First-principles data

Crystal; System; Functional; Remark; Shift on doping of the fourth-lowest level into which the valence band edge splits (majority spin) [eV]; Spectral weight of the fourth-lowest level into which the valence band edge splits (majority spin) [%]
P-4m2 InAlP2 doped with 1.4×10²¹ cm⁻³ C (12.5% of the In sites); ordered (non-random) alloy, ordered array of neutral dopants, undoped-host r2SCAN cell, site point group Cs, SOC off; LAK on r2SCAN geometries; "not checked against measurements; another form is close in energy, and other methods may prefer it"; 0.452; 21